We ran optB88-vdW on Ir substituting for Co (next to 2 Ag, 8 Co and 2 Cu) in Co6AgCu in C2/m (1 in 24) and found that its density of states within about 0.4 eV of the Fermi level is 1.229 states/eV per atom, its spin polarisation near the Fermi level is -69.51 %, its net spin moment of the cell is 38.22 μB and its largest spin moment on one atom is 1.676 μB. We ran PBEsol on Rb4ZnP2 in No. 166 and found that its density is 2.997 g/cm³, its mean distance to the nearest neighbour is 2.894 Å, its lattice constant a is 5.821 Å, its lattice constant c is 26.57 Å and its mean distance from Rb to its 9 nearest neighbours is 3.714 Å. When the (010) surface of Sr3SSe2 in Immm (6.1 Å film) is calculated with v2-sregTM, the theoretical band gap is 2.69 eV. When TiPt7(1 0 0) surface in No. 139 (5.8 Å film) is calculated with r²SCAN, the mean distance to the nearest neighbour is 2.699 Å, the distance between the film's outermost nuclei is 3.861 Å and the shortest distance between two atoms is 2.671 Å. When TlHfS2Cl(1 0 0) surface in No. 11 (16.0 Å film) is calculated with HSE06, the theoretical smallest direct gap is 2.508 eV. When the Cr_Mn defect (next to 4 Br and 2 S) in MnSbS2Br in No. 12 (25% Cr) is calculated with r²SCAN, the theoretical widest gap near the Fermi level is 0.605 eV and the theoretical gap between filled and empty levels is 0.414 eV. We ran PBEsol on TiRuIrAl in F-43m and found that its lowest optical phonon at the zone centre (negative if imaginary) is 214.3 cm⁻¹. When the In_Sr defect in orthorhombic SrCuO2 (1 in 8) is calculated with BEEF-vdW (remark: doubtful: it includes the strain energy of another functional's geometry), the substitution energy is 4.01 eV. We ran PBEsol on CaScSb in No. 139 and found that its lowest optical phonon at the zone centre (negative if imaginary) is 82.41 cm⁻¹. We ran PBEsol on Cs2ZnCl4F in No. 123 and found that its density of states within about 0.4 eV of the Fermi level is 1.422 states/eV per atom. When Rb2MgCl2I2 in No. 139 is calculated with PBEsol, the bulk modulus is 18 GPa. When AlCl3 in No. 148 is calculated with r2SCAN+D3(BJ), the mean electron mass is 1.24 electron masses. When the (010) surface of ZnSnPSb in Cc (12.7 Å film) is calculated with vdW-DF-C09, the electron affinity is 4.35 eV. When the V_S× defect (next to 3 La) in BaLa2S4 in No. 63 (28-atom cell) is calculated with PBEsol (remark: doubtful: the moment doesn't fit the electron count, so bands are partly filled on this k-mesh), the net spin moment of the cell is 1.111 μB and the largest spin moment on one atom is 0.068 μB. When the (101) surface of RhPt in P4/nmm (10.2 Å film) is calculated with LDA, the work function is 5.58 eV. When the Ca_Zn defect in InGaZnO4 in No. 160 (1 in 4) is calculated with r²SCAN, the lattice constant a is 3.335 Å, the lattice constant c is 26.08 Å, the mean distance from the doped site to its 4 nearest neighbours is 2.184 Å and the change in volume per atom is 2.736 %. When Hf2Zr3C2N3(1 1 0) surface in No. 139 (9.2 Å film) is calculated with rev-vdW-DF2, the density of states within about 0.2 eV of the Fermi level is 0.203 states/eV per atom. When TaV2Ge6(0 0 1) surface in No. 21 (6.6 Å film) is calculated with r²SCAN, the mean distance to the nearest neighbour is 2.627 Å, the distance between the film's outermost nuclei is 4.763 Å and the shortest distance between two atoms is 2.529 Å. We ran LDA on MgZrPdAg in No. 216 and found that its density of states within about 0.2 eV of the Fermi level is 0.798 states/eV per atom and its mean Fermi velocity is 3.952 10⁵ m/s. When Rb2Na2Cd2TeSe3 in No. 6 is calculated with LDA (remark: doubtful: it includes the strain energy of another functional's geometry), the energy of mixing from RbNaCdTe2 and RbNaCdSe2 in the P2/m structure is 5.189 meV/atom. We ran MVS on a 2D sheet of SiSe in No. 36 (3 layers) and found that its theoretical band gap is 0.87 eV. When SrMg5O6 in C2/m is calculated with SevenNet-l3i5+D3(BJ) (machine-learned potential), the elastic Debye temperature is 688.3 K. When Y4ScAs5 in I4/m is calculated with r²SCAN, the energy of formation is -1.78 eV per atom. We ran r2SCAN+D3(BJ) on a 2D sheet of HfTaTi2Se8 in No. 12 (1 layer) and found that its cleavage energy is 0.40 J/m².